HSE06+D3(BJ) run on TaS₅ (space group #11), free-standing 2D crystal, 1 layer finished: density of states within about 0.2 eV of the Fermi energy = 0.214 states/eV per atom